Relaxed structures from a DFT study of Sb on P's site at the In core of the 90° Shockley partial in InP (F-43m)

They can include metastable forms and reference structures, such as a clean host or a free molecule. Learned potentials proposed many of the starting structures, and made any amorphous part.

The defect in the dipole's cell (In288P287Sb, charge -2), relaxed in r2SCAN:
576
Lattice="20.4103 -20.5032 0.021 22.9027 20.5032 -0.0398 0 0 16.707" pbc="T T T"
P 21.23 -17.514 0.047
In 23.618 -16.645 0.038
P 16.282 -14.089 0.033
P 23.515 -14.087 0.017
In 18.699 -13.237 0.025
P 18.674 -10.674 0.014
In 13.843 -9.806 0.015
In 21.087 -9.82 0.005
In 8.945 -6.376 0.031
In 16.334 -6.399 0.003
P 37.685 -3.917 0.012
P 16.506 -3.846 0.009
In 18.941 -2.982 -0.004
P 39.772 -0.448 0.003
P 36.891 2.934 0.034
In 39.297 3.851 0.015
P 31.886 6.35 0.027
P 17.441 6.45 -0.013
P 24.599 6.425 -0.017
In 34.313 7.234 0.015
In 19.831 7.293 -0.016
In 27.023 7.265 -0.012
P 19.833 9.843 -0.003
P 27.05 9.827 -0.005
In 15.042 10.64 0.008
In 22.232 10.692 -0.007
In 29.473 10.677 0.005
P 22.177 13.244 0.004
P 29.435 13.243 -0.001
In 17.388 14.045 -0.004
In 24.581 14.096 -0.002
P 24.431 16.649 0.01
In 19.633 17.498 0.001
P 11.424 -10.687 0.051
P 8.845 -3.818 0.078
In 3.927 -2.986 0.055
P 3.567 -0.44 0.119
In 1.161 0.438 0.087
In 8.187 0.433 0.065
In 31.887 3.764 0.065
P 15.003 13.183 0.052
In 33.199 -3.081 0.219
In 14.553 0.594 0.188
P 33.943 -0.615 0.837
In 12.063 0.592 1.456
P 35.966 -0.617 1.812
P 12.753 -3.719 1.931
P 29.996 -0.496 1.915
In 12.671 -6.299 2.04
P 27.218 -3.865 2.039
In 29.618 -3.04 2.04
P 22.942 -0.424 2.038
In 25.385 0.448 1.955
P 11.431 3.035 2.01
P 25.711 2.994 2.039
In 28.172 3.817 2.04
In 6.757 3.906 2.048
In 13.792 3.941 2.039
In 9.068 7.281 2.025
P 17.629 -17.507 2.136
In 20.034 -16.648 2.131
P 19.912 -14.092 2.112
P 27.083 -14.053 2.071
In 15.025 -13.275 2.121
In 22.316 -13.238 2.103
P 15.035 -10.691 2.11
P 22.283 -10.681 2.09
P 29.447 -10.683 2.065
In 31.859 -9.903 2.07
In 10.216 -9.769 2.13
In 17.46 -9.829 2.105
In 24.683 -9.82 2.081
P 31.841 -7.37 2.065
P 17.516 -7.261 2.104
P 24.716 -7.266 2.072
P 10.232 -7.181 2.117
In 19.94 -6.404 2.088
In 27.118 -6.421 2.062
P 5.219 -3.818 2.138
P 20.102 -3.844 2.092
In 36.505 -3.126 2.116
In 22.523 -2.964 2.06
In 15.28 -2.928 2.059
P 15.909 -0.441 2.113
In 18.279 0.432 2.099
In 40.847 0.444 2.116
P 4.399 2.98 2.096
P 18.509 2.989 2.071
In 35.544 3.7 2.102
In 20.902 3.864 2.071
P 35.507 6.304 2.092
P 21.003 6.422 2.077
P 28.245 6.389 2.067
P 13.844 6.474 2.068
In 30.679 7.239 2.115
In 16.247 7.269 2.077
In 23.407 7.282 2.078
P 16.242 9.81 2.093
P 23.434 9.84 2.086
P 30.704 9.822 2.095
In 18.629 10.678 2.09
In 25.847 10.695 2.087
P 18.57 13.227 2.103
P 25.809 13.256 2.092
In 20.958 14.09 2.092
In 28.224 14.125 2.095
P 20.814 16.642 2.101
In 23.197 17.51 2.092
P 22.846 20.058 2.096
In 34.224 -6.545 2.189
In 7.645 -2.919 2.188
In 4.803 0.434 2.176
P 33.024 2.878 2.21
P 34.159 -4.017 2.34
P 7.254 -0.376 2.279
In 32.311 0.4 2.519
P 12.322 -0.417 3.854
In 28.817 0.418 3.978
P 30.622 -4.089 4.108
P 23.677 -3.85 4.142
In 26.08 -2.987 4.122
In 11.652 -2.884 4.095
P 26.428 -0.441 4.094
P 39.554 -0.439 4.12
In 37.063 0.402 4.121
P 29.353 2.94 4.149
P 14.929 2.975 4.114
In 10.274 3.934 4.112
In 24.514 3.854 4.137
P 10.26 6.475 4.113
P 21.229 -17.52 4.217
In 23.626 -16.662 4.205
P 16.272 -14.11 4.204
P 23.502 -14.107 4.19
In 18.689 -13.254 4.197
In 25.895 -13.249 4.175
P 11.421 -10.686 4.208
P 18.673 -10.692 4.186
P 25.846 -10.7 4.17
In 28.245 -9.878 4.157
In 13.832 -9.772 4.187
In 21.084 -9.834 4.178
P 21.134 -7.275 4.169
P 28.236 -7.34 4.153
P 13.859 -7.185 4.161
In 30.651 -6.606 4.158
In 16.309 -6.367 4.186
In 23.538 -6.406 4.157
In 9.033 -6.245 4.21
P 37.653 -3.88 4.245
P 16.432 -3.802 4.188
P 9.076 -3.639 4.218
In 3.922 -2.992 4.21
In 18.899 -2.962 4.169
P 3.532 -0.447 4.203
P 19.365 -0.431 4.223
In 1.121 0.429 4.204
In 14.719 0.403 4.189
In 21.796 0.44 4.16
P 22.091 2.992 4.15
P 36.845 2.958 4.176
P 7.882 3.106 4.152
In 17.316 3.839 4.153
In 39.276 3.828 4.17
P 17.408 6.397 4.168
P 24.62 6.418 4.155
P 31.874 6.36 4.224
In 34.312 7.226 4.182
In 12.656 7.285 4.156
In 19.801 7.266 4.166
In 27.044 7.272 4.158
P 12.64 9.819 4.156
P 19.817 9.822 4.18
P 27.082 9.843 4.168
In 15.049 10.614 4.191
In 22.216 10.684 4.174
In 29.504 10.726 4.181
P 15.017 13.144 4.235
P 22.161 13.239 4.183
P 29.51 13.31 4.173
In 17.373 14.073 4.197
In 24.564 14.094 4.176
P 24.422 16.649 4.177
In 19.596 17.523 4.174
In 31.846 3.781 4.286
In 32.917 -3.147 4.408
In 8.368 0.591 4.401
P 32.198 -0.658 4.923
In 10.853 0.588 5.661
P 30.161 -0.67 5.857
P 29.442 -10.692 6.248
In 27.094 -6.46 6.243
P 20.112 -3.851 6.238
P 27.155 -3.909 6.22
In 29.554 -3.16 6.18
In 22.533 -2.977 6.237
P 22.955 -0.438 6.242
In 40.766 0.423 6.235
In 25.365 0.452 6.224
P 11.442 3.038 6.177
P 18.489 2.983 6.244
P 25.697 2.998 6.234
In 20.896 3.847 6.235
In 28.146 3.838 6.226
In 13.83 3.863 6.217
P 13.839 6.417 6.229
P 21.001 6.408 6.248
In 9.065 7.27 6.212
In 23.408 7.267 6.243
P 22.818 20.074 6.236
P 17.59 -17.519 6.303
In 20.003 -16.668 6.297
P 19.894 -14.108 6.289
P 27.079 -14.065 6.275
In 22.3 -13.254 6.277
In 15.064 -13.237 6.294
P 15.051 -10.665 6.269
P 22.267 -10.696 6.27
In 31.848 -9.887 6.268
In 10.222 -9.782 6.297
In 17.475 -9.822 6.273
In 24.666 -9.836 6.256
P 31.827 -7.358 6.271
P 17.528 -7.261 6.257
P 24.69 -7.284 6.25
P 10.234 -7.191 6.293
In 34.219 -6.531 6.331
In 19.95 -6.406 6.257
In 12.671 -6.302 6.275
P 5.194 -3.846 6.282
P 12.744 -3.715 6.279
In 36.434 -2.99 6.321
In 7.608 -2.925 6.255
In 15.251 -2.912 6.299
P 36.048 -0.456 6.253
P 6.995 -0.435 6.324
In 4.626 0.424 6.317
In 18.128 0.436 6.297
P 4.384 2.982 6.278
In 35.629 3.813 6.304
In 6.755 3.892 6.263
P 28.24 6.403 6.254
P 35.555 6.384 6.268
In 16.231 7.258 6.259
In 30.674 7.254 6.305
P 16.235 9.804 6.285
P 23.432 9.827 6.255
P 30.703 9.832 6.276
In 18.619 10.682 6.267
In 25.845 10.678 6.255
P 18.561 13.233 6.288
P 25.799 13.239 6.256
In 20.947 14.107 6.266
In 28.212 14.103 6.253
P 20.797 16.661 6.265
In 23.182 17.525 6.253
P 34.14 -4.012 6.419
P 15.668 -0.375 6.409
P 33.191 2.964 6.361
In 33.628 0.451 6.69
P 10.574 -0.431 8.042
In 29.179 0.394 8.139
P 26.656 -0.442 8.224
P 25.852 -10.673 8.346
In 28.256 -9.853 8.335
P 28.255 -7.311 8.336
P 13.896 -7.237 8.335
In 23.54 -6.401 8.343
P 30.65 -3.968 8.313
P 8.847 -3.819 8.337
P 16.513 -3.848 8.325
P 23.689 -3.841 8.331
In 18.95 -2.984 8.334
In 26.101 -2.964 8.316
In 11.267 -2.898 8.27
P 19.375 -0.448 8.33
In 21.779 0.444 8.312
P 29.41 2.949 8.281
P 7.94 3 8.327
P 22.079 2.993 8.327
P 15.012 3.112 8.328
In 10.302 3.903 8.274
In 17.386 3.911 8.338
In 24.501 3.861 8.322
P 10.259 6.447 8.296
P 24.604 6.418 8.337
P 17.443 6.453 8.346
In 12.66 7.258 8.316
In 19.832 7.297 8.337
In 27.029 7.256 8.345
P 12.647 9.795 8.323
P 19.833 9.846 8.349
P 27.054 9.82 8.349
In 22.23 10.699 8.342
P 29.437 13.238 8.349
P 22.172 13.252 8.347
In 24.575 14.102 8.343
P 24.423 16.655 8.329
P 21.211 -17.523 8.384
In 23.602 -16.658 8.375
P 16.273 -14.104 8.387
P 23.501 -14.101 8.365
In 18.687 -13.247 8.38
In 25.885 -13.217 8.351
P 11.428 -10.703 8.379
P 18.669 -10.682 8.368
In 13.843 -9.811 8.365
In 21.081 -9.826 8.359
P 21.13 -7.265 8.352
In 30.654 -6.499 8.352
In 8.947 -6.377 8.38
In 16.336 -6.401 8.351
P 37.621 -3.853 8.411
In 3.92 -2.983 8.362
P 3.529 -0.44 8.431
P 39.663 -0.436 8.353
In 37.185 0.339 8.439
In 1.107 0.425 8.376
In 8.186 0.43 8.386
P 36.86 2.924 8.376
In 31.894 3.755 8.441
In 39.262 3.828 8.365
P 31.89 6.343 8.387
In 34.323 7.212 8.372
In 15.036 10.654 8.371
In 29.475 10.672 8.368
P 14.984 13.195 8.42
In 17.349 14.106 8.368
In 19.581 17.523 8.357
In 32.998 -3.069 8.491
In 14.56 0.599 8.54
P 33.66 -0.711 8.87
In 12.074 0.608 9.805
P 12.816 -3.724 10.25
P 29.99 -0.512 10.348
In 25.41 0.433 10.313
P 27.085 -14.064 10.423
P 22.278 -10.685 10.445
P 29.452 -10.681 10.419
In 31.864 -9.886 10.427
In 24.677 -9.826 10.439
P 31.852 -7.356 10.422
P 24.706 -7.273 10.431
P 10.246 -7.226 10.443
In 19.941 -6.403 10.442
In 27.107 -6.43 10.422
In 12.678 -6.305 10.394
P 27.198 -3.877 10.411
P 20.103 -3.842 10.44
In 22.528 -2.966 10.417
In 29.595 -3.043 10.408
In 7.543 -2.87 10.368
In 15.328 -2.928 10.388
P 22.957 -0.427 10.392
In 18.293 0.433 10.444
In 40.858 0.431 10.428
P 4.383 2.996 10.44
P 11.434 3.045 10.364
P 18.516 2.99 10.424
P 25.719 2.984 10.395
In 28.185 3.798 10.396
In 6.756 3.892 10.398
In 20.908 3.863 10.42
In 13.796 3.951 10.392
P 21.005 6.42 10.426
P 28.25 6.373 10.422
P 13.845 6.482 10.424
In 9.068 7.282 10.379
In 16.247 7.281 10.433
In 23.408 7.282 10.425
P 23.431 9.84 10.432
In 18.626 10.691 10.437
In 25.843 10.694 10.434
P 18.567 13.239 10.441
P 25.804 13.256 10.436
In 20.955 14.1 10.435
In 28.222 14.117 10.439
P 20.819 16.648 10.428
In 23.202 17.513 10.424
P 22.864 20.061 10.422
P 17.615 -17.515 10.483
In 20.017 -16.657 10.475
P 19.91 -14.098 10.463
In 15.022 -13.283 10.477
In 22.311 -13.243 10.453
P 15.035 -10.695 10.461
In 10.226 -9.806 10.466
In 17.458 -9.828 10.458
P 17.515 -7.259 10.456
In 34.216 -6.441 10.541
P 5.165 -3.825 10.457
In 36.471 -2.878 10.503
P 15.925 -0.435 10.46
In 4.759 0.454 10.492
In 35.578 3.649 10.493
P 35.515 6.277 10.453
In 30.689 7.214 10.482
P 16.24 9.823 10.451
P 30.707 9.8 10.454
P 34.143 -3.915 10.622
P 36.027 -0.396 10.555
P 7.204 -0.34 10.587
P 33.057 2.831 10.56
In 32.405 0.309 10.778
P 12.375 -0.355 12.211
In 11.872 -2.828 12.442
In 28.821 0.419 12.373
In 37.417 0.411 12.448
P 23.505 -14.098 12.542
In 25.902 -13.251 12.527
P 18.68 -10.677 12.541
P 25.854 -10.699 12.523
In 28.252 -9.87 12.51
In 13.83 -9.779 12.538
In 21.09 -9.825 12.533
P 21.136 -7.267 12.527
P 28.247 -7.332 12.509
P 13.863 -7.189 12.514
In 30.661 -6.583 12.509
In 16.312 -6.364 12.539
In 23.54 -6.4 12.517
P 30.647 -4.067 12.472
P 37.691 -3.868 12.538
P 16.441 -3.799 12.541
P 23.678 -3.846 12.509
In 18.906 -2.962 12.521
In 26.085 -2.987 12.498
P 26.43 -0.442 12.472
In 1.137 0.432 12.538
In 14.763 0.434 12.542
In 21.795 0.44 12.505
P 29.364 2.937 12.516
P 14.944 2.998 12.467
P 22.091 2.991 12.502
P 7.878 3.085 12.504
In 10.265 3.933 12.465
In 17.33 3.852 12.504
In 24.513 3.85 12.485
In 39.302 3.855 12.535
P 17.415 6.407 12.519
P 24.613 6.413 12.505
P 10.259 6.475 12.468
In 34.318 7.211 12.53
In 12.656 7.294 12.512
In 19.807 7.27 12.513
In 27.035 7.262 12.503
P 12.643 9.83 12.512
P 19.822 9.823 12.519
P 27.065 9.83 12.517
In 15.045 10.651 12.54
In 22.219 10.688 12.521
In 29.487 10.696 12.531
P 22.166 13.242 12.523
P 29.484 13.271 12.524
In 17.384 14.095 12.535
In 24.568 14.098 12.522
P 24.427 16.652 12.518
In 19.645 17.52 12.532
P 21.221 -17.518 12.564
In 23.614 -16.652 12.555
P 16.295 -14.086 12.56
In 18.706 -13.237 12.551
P 11.421 -10.699 12.562
In 9.034 -6.395 12.56
Sb 9.11 -3.582 12.577
In 3.922 -2.976 12.557
P 3.548 -0.432 12.551
P 19.367 -0.43 12.574
P 39.833 -0.435 12.579
P 36.909 2.961 12.58
In 31.884 3.713 12.641
P 31.889 6.313 12.586
P 15.017 13.186 12.574
In 32.948 -3.106 12.73
In 8.35 0.553 12.739
P 32.287 -0.621 13.364
In 10.843 0.577 14.004
P 30.218 -0.633 14.245
In 29.608 -3.118 14.545
P 36.243 -0.464 14.542
P 11.432 3.031 14.528
P 19.913 -14.091 14.644
P 27.086 -14.068 14.628
In 15.072 -13.226 14.644
In 22.317 -13.24 14.634
P 15.052 -10.656 14.626
P 22.281 -10.682 14.624
P 29.454 -10.678 14.601
In 31.858 -9.864 14.623
In 17.476 -9.814 14.627
In 24.68 -9.822 14.608
P 17.527 -7.254 14.614
P 24.71 -7.27 14.606
P 31.851 -7.328 14.623
In 19.949 -6.401 14.613
In 27.115 -6.442 14.599
In 12.677 -6.306 14.625
P 27.205 -3.891 14.588
P 20.102 -3.846 14.602
In 22.522 -2.973 14.596
In 36.528 -3.012 14.626
P 22.934 -0.434 14.599
In 25.335 0.463 14.573
In 40.961 0.456 14.647
P 4.374 3.003 14.632
P 18.493 2.985 14.597
P 25.692 3.006 14.587
In 20.898 3.85 14.587
In 6.757 3.883 14.616
In 13.823 3.859 14.57
In 28.139 3.854 14.568
P 13.837 6.414 14.581
P 20.999 6.41 14.599
P 28.233 6.414 14.604
P 35.56 6.402 14.633
In 30.675 7.243 14.643
In 9.07 7.28 14.567
In 16.229 7.26 14.607
In 23.405 7.269 14.592
P 16.236 9.807 14.624
P 23.427 9.829 14.607
P 30.702 9.821 14.625
In 18.628 10.669 14.61
In 25.839 10.679 14.606
P 18.582 13.216 14.613
P 25.795 13.239 14.608
In 20.968 14.092 14.62
In 28.212 14.097 14.609
P 20.842 16.642 14.622
In 23.224 17.518 14.62
P 22.958 20.074 14.637
P 17.627 -17.505 14.673
In 20.031 -16.649 14.66
In 10.228 -9.806 14.662
P 10.247 -7.227 14.671
In 34.242 -6.493 14.684
P 5.141 -3.852 14.659
P 12.801 -3.717 14.662
In 15.292 -2.911 14.674
P 6.969 -0.384 14.712
In 4.601 0.449 14.686
In 18.136 0.44 14.652
In 35.674 3.837 14.653
P 34.198 -3.954 14.761
In 7.504 -2.873 14.784
P 15.681 -0.37 14.767
P 33.248 2.92 14.751
In 33.912 0.43 15.066
P 10.568 -0.435 16.384
In 29.119 0.433 16.454
In 11.264 -2.9 16.617
P 26.623 -0.428 16.573
In 37.37 0.39 16.62
P 29.397 2.974 16.629
In 10.302 3.901 16.628
P 10.26 6.446 16.649
In 25.9 -13.198 16.701
P 25.876 -10.65 16.698
In 28.281 -9.817 16.687
P 21.135 -7.259 16.705
P 28.305 -7.265 16.688
P 13.895 -7.233 16.694
In 23.545 -6.395 16.694
In 30.709 -6.429 16.701
P 30.789 -3.868 16.673
P 23.692 -3.835 16.683
In 26.101 -2.956 16.66
P 19.365 -0.447 16.693
In 21.763 0.451 16.67
P 7.939 3.002 16.692
P 22.074 2.999 16.683
P 15.007 3.107 16.68
In 17.381 3.907 16.688
In 24.494 3.87 16.673
In 12.661 7.255 16.667
P 12.65 9.793 16.674
